compound & symmetry & method & remark & excess enthalpy over a mechanical mixture of P4/mmm PtCuTe2 and P4/mmm PtCuS2 [meV/atom] \\
\hline
tetragonal CuPtSTe & I-4m2 & SevenNet-l3i5 (machine-learned potential) & doubtful: the cell and its end members may not have kept one structure & 37.77 \\